First-principles data

Within LDA, monoclinic (P21/c) HfO2 with Si on 6.25% of the cation sites (clamped to the polar phase's (001) plane at 0% biaxial strain, in its own lowest orientation, one quasi-random Hf30Si2O64 cell) (remark: not checked against measurements) is found to have a relative energy (polar Pca2_1 film = 0) of -15.1 meV per formula unit.
Within ωB97M-V//ωB97X-D3(BJ), the gas-phase dissociative electron attachment e⁻ + PMe2 → PMe⁻ + CH3 (remark: not checked against measurements) is found to have a 0 K thermochemical threshold energy of 2.32 eV.
an unsupported 6-cation-layer (010) slab cleaved from ferroelectric o-Hf$_{0.5}$Zr$_{0.5}$O$_{2}$ (Pca21) (polar axis c, Hf and Zr in alternate planes, with 3 H2O taken up on each face per 27 Å² cell) was studied in r²SCAN+rVV10 (remark: not checked against measurements), where its cation layer 1 effective coordination number (layers numbered from the surface, mean of top and bottom) equals 6.8, its cation layer 2 effective coordination number (layers numbered from the surface, mean of top and bottom) equals 6.8 and its cation layer 3 effective coordination number (layers numbered from the surface, mean of top and bottom) equals 6.8.
the Mo-on-Nb substitutional defect at the 180° ferroelectric domain wall parallel to (11$\bar{2}$0) in R3c LiNbO$_{3}$ (the Y wall, charge +1, defect at (0.5, 0.5, 0.5) of the non-polar parent's rhombohedral cell, one defect per 82 Å² of wall) was studied in PBEsol on r²SCAN+rVV10 geometries (remark: not checked against measurements; uncorrected for its images' field, which can attract the wall), where its E$_{a}$ for the wall step through the defect, easier direction equals 0.167 eV, its activation energy of the single wall step that crosses the defect, taken in the harder direction equals 0.168 eV, its overall migration barrier of the domain wall past the defect in the easier direction equals 0.269 eV and its overall energy barrier for the domain wall to pass the defect, harder direction equals 0.271 eV.
an α-In$_{2}$Se$_{3}$ bilayer whose upper layer (4-fold side down) shifts laterally from BcCaB to CaAbC over an AcBbA lower layer (4-fold side up) (at -2% biaxial strain, sites lettered from the bottom, anions in capitals) was studied in r²SCAN+rVV10 (remark: this method missed its lab check; a layer's own planes slip at some shifts, so it may keep its form only by symmetry), where its shear domain wall thickness in the FK model equals 3.91 nm.
A surface Ir atom (bonded to H and 9 Ir, and to C of the adsorbate; level with the adsorbate-free surface's top heavy atom) beside intact adsorbed RuCp2 on bare (111)-oriented iridium surface (coverage 0.98 per nm²) was studied in r²SCAN+rVV10 (remark: partly dissociated, with a bond stretched by over 18%; at best metastable, as a reacted form is lower), where its length of the Ir–H bond equals 1.94 Å, its shortest Ir-Ir bond distance equals 2.63 Å, its longest Ir-Ir bond distance equals 2.81 Å and its Ir–C bond length to the adsorbate equals 2.38 Å.
Within transition-state theory on r²SCAN+rVV10, the reaction Ta-O + NH3 → Ta-NH2 + H-O of one molecule with one Ta-O bond in glassy Ta$_{2}$O$_{5}$ (at one 2.07 Å bond picked as typical, with the attacked Ta bonded to 6 O, and the leaving O to 3 Ta at angles of 106° and 106° to the bond) (remark: not checked against measurements; a learned potential made the glass; other bonds change too; may be several orders of magnitude too high; the search is unsure in glasses with a metal; rough, as the saddle's unstable mode wasn't resolved; the attacked bond doesn't fully break; a higher saddle may lie on the way; no tunnelling or back reaction) is found to have a log10 of the reaction rate per bond in s⁻¹ at 25 °C, in equilibrium with the gas at 1 bar of -25.1.
Within binary-encounter-Bethe (BEB) theory on Hartree-Fock orbitals with an ωB97M-V threshold, gaseous AsMe2(iPr) (name: isopropyldimethylarsine) (remark: not checked against measurements) is found to have a total EI cross section (70 eV) of 18.0 Å², a total EI cross section (100 eV) of 17.3 Å², a total EI cross section (200 eV) of 13.4 Å², a total EI cross section (500 eV) of 7.72 Å² and a total EI cross section (1000 eV) of 4.64 Å².
Within r²SCAN+rVV10 on rescaled rev-vdW-DF2 geometries, a single Sc-for-Ru substitution in the uppermost atomic plane of Ru(0001) (remark: the same calculation in rev-vdW-DF2 missed its lab check on pure metals) is found to have an E$_{sub}$ (Sc replacing Ru, solid Sc and Ru as references) of -1.84 eV and a ΔE$_{seg}$ (this site minus the equivalent site at 4.2 Å depth) of -1.67 eV.
The C-F pair (C$_{O}$–F$_{O}$) in monoclinic hafnium oxide [P2$_{1}$/c, no. 14] (charge +2, spin 1/2, on the O site with 3 Hf at a mean 2.08 Å and the O site with 3 Hf at a mean 2.08 Å, about C1 symmetry, nucleus: O with 3 Hf at 2.05 to 2.13 Å, 2.77 Å from the atom with the most spin) was studied in DD-PBE0 on HSE06 geometries (remark: the sign means little, as η is near 1), where its ¹⁷O NQCC equals 0.71 MHz.
an additional H atom in a-Ru$_{50}$Ta$_{50}$ (mean over cells, at the highest saddle of the easiest endless path) was studied in r²SCAN (remark: a learned potential made the glass), where its distance from H to the nearest host atom equals 1.79 Å and its coordination number of H equals 3.
Within r²SCAN, a freestanding 0.74-nm-thick (100)-oriented thin film of rhodium aluminide [Pm$\bar{3}$m, no. 221] (5 atomic layers, both faces Al-terminated, 300 K, current along [011]) (remark: not checked against measurements; magnetic here, unlike the bulk, perhaps spuriously; functionals differ widely on its moments) is found to have a ballistic electrical conductance per unit width with a rigid -0.2 eV shift of the Fermi level of 5.42 G₀/nm, a ballistic electrical conductance per unit width with a rigid -0.1 eV shift of the Fermi level of 5.95 G₀/nm, a ballistic electrical conductance per unit width with a rigid +0.1 eV shift of the Fermi level of 6.28 G₀/nm and a ballistic electrical conductance per unit width with a rigid +0.2 eV shift of the Fermi level of 6.88 G₀/nm.
Within r²SCAN+rVV10, GaEt3 adsorbed on bare Si(100), with buckled dimers (p(2×2)) (coverage 0.85 per nm², intact) (remark: at best metastable, as a reacted form is lower in r2SCAN+rVV10) is found to have a total Bader charge summed over the adsorbate atoms, net of nuclear charge of -0.17 e and an adsorption-induced change in vacuum level, ΔE$_{vac}$ of -0.24 eV.
Within r²SCAN + one-dimensional multiphonon theory with HSE06 coupling, an oxygen divacancy (V$_{O}$–V$_{O}$) in B4 zinc oxide (net spin 1 μB at charge +1 and 0 μB at charge 0) (remark: one charge is never the lowest (negative U); the pair isn't bound at some charges; other routes probably dominate; depends on where the coupling is taken; such values missed their lab check badly, and real capture can be far faster) is found to have a σ$_{p}$ (direct multiphonon, 300 K, q = 0) of 9.3e-17 cm².
Within r²SCAN-D4//ωB97X-D3(BJ), gaseous SiH3(CF3) (name: (trifluoromethyl)silane) (remark: not checked against measurements) is found to have a vertical IE of 11.80 eV.
one added water molecule (whole or as two hydroxyls) in amorphous In-Ga-Zn oxide (In:Ga:Zn = 3:1:2) (mean over sites beside voids) was studied in HSE06 (relaxed in HSE06) (remark: a learned potential made the glass; not checked against measurements, and a related check on crystals missed), where its energy change on splitting the molecule into two hydroxyl groups equals -0.66 eV.
Within r²SCAN+rVV10, polar orthorhombic (Pca21) Hf$_{0.5}$Zr$_{0.5}$O$_{2}$ with Cr on 18.8% of the cation sites and compensating vacancies on 4.69% of the O sites (stress-free, one quasi-random Hf13Zr13Cr6O61 cell) (remark: not checked against measurements) is found to have a lattice constant a of 5.187 Å, a b of 5.020 Å and a c-axis lattice parameter of 5.042 Å.
Within HSE06 ΔSCF on r²SCAN geometries, the O atom (of those within 4 Å) whose 1s level changes most at interstitial H (charge -1) in amorphous mixed oxide of indium, gallium and zinc in the atomic proportions 3:2:1 (remark: not checked against measurements; a learned potential made the glass; some sites aren't minima in HSE06; some sites include a lasting rearrangement of the glass; most sites probably have a lower form) is found to have an O 1s binding energy shift scatter (1σ, 7 sites) of 0.53 eV.
Si-site Hg in zinc-blende Si$_{0.5}$Ge$_{0.5}$ (an ordered alloy, in its lowest form at each charge) was studied in HSE06 (remark: the spin is unsure; not checked against measurements), where its defect relaxation volume for q = 0 equals 11.3 Å^3, its strain derivative of the formation energy in charge state 0 under tensile biaxial strain in the (001) plane equals -78 meV/%, its minimum ∂E$_{form}$/∂ε over orientations, uniaxial tension along [110] with lateral relaxation, charge state 0 equals -65 meV/% and its rate of change of the formation energy with uniaxial-stress tensile strain along [110], q = 0, highest value over orientations equals -9 meV/%.
Si on C's site in 4H-SiC [P63mc] (4H polytype, charge +1, spin 1/2, on the quasi-cubic site of C, about C1 symmetry, nucleus: Si with 4 Si at 2.16 to 2.22 Å, part of the defect and with the most spin) was studied in HSE06, where its Voronoi spin population of the atom equals 0.248 electrons, its PAW-sphere s spin population of the atom equals 0.003 electrons, its N$_{p}$↑ − N$_{p}$↓ in the atom's PAW sphere equals 0.131 electrons and its N$_{d}$↑ − N$_{d}$↓ in the atom's PAW sphere equals 0.009 electrons.
Within harmonic transition-state theory on optB88-vdW//rev-vdW-DF2, the reaction Si2* → 2 Si* on Al/Co-terminated CoAl(110) (remark: the same calculation in rev-vdW-DF2 missed its lab check on barriers) is found to have a log10 k$_{fwd}$ (s⁻¹) at 200 °C of 8.0, a log10 k$_{fwd}$ (s⁻¹) at 300 °C of 8.8, a log10 k$_{fwd}$ (s⁻¹) at 400 °C of 9.4 and a log10(k$_{rev}$/s⁻¹) at 300 °C, per site at unit coverages of 7.5.
Within HSE06 on r²SCAN geometries, an In atom (bonded to 6 O; 2.50 Å from the defect) at interstitial H (charge +1; as a hydroxyl; nearest metals In at 2.5 Å, In at 2.7 Å, Ga at 3.0 Å, In at 3.2 Å and In at 3.3 Å) in amorphous In-Ga-Zn oxide (In:Ga:Zn = 1:4:1) (remark: such values missed their lab check, which had only other elements; a learned potential made the glass) is found to have a ¹¹⁵In C_Q of -129 MHz.
H at an interstitial site in amorphous In-Ga oxide (In:Ga = 1:2 at. ratio) (180-atom sample no. 4, Fermi level at the conduction band minimum, against ½H2) was studied in r²SCAN (remark: a learned potential made the glass; not checked against measurements), where its E$_{form}$ (q = +1, most stable site) equals -1.19 eV and its formation energy E$_{f}$ at the most favorable site for charge -1, with the -1 state restricted to the hydride equals 0.74 eV.
Within TASK, epsilon-cobalt monosilicide (remark: not checked against measurements) is found to have a ρλ at constant λ of 114 ×10⁻¹⁶ Ω m².